DFT results

crystal, symmetry, method, result
Sr2PtAg, P21/m, r²SCAN, volume 29 Å³ per atom
ErNi2P2, "I4/mmm, No. 139", r²SCAN, mean Bader charge (Er) 1.67 e; mean Bader charge (Ni) -0.05 e; mean Bader charge (P) -0.78 e